Computed values

| Crystal | Space group | Case | Theory | ∠C–H–Al [°] |
|---|---|---|---|---|
| 4H-silicon carbide | P6_3mc, #186 | defect pair of a hydrogen interstitial and an aluminum-for-silicon substitution (H(i)–Al(Si)), 4H polytype, charge 0, Cs symmetry, atom: the defect's H, with 1 C and 1 Al as neighbours | r2SCAN | 124 |